First-principles data

Crystal & Symmetry & Theory & Remark & E_mix (ref. V₂CAs₂ and V₂CP₂, both R-3m) [meV atom⁻¹] \\
\hline
V₄C₂AsP₃ & Pm, no. 6 & r2SCAN+D3(BJ) & doubtful: the cell and its end members may not have kept one structure & 17.64 \\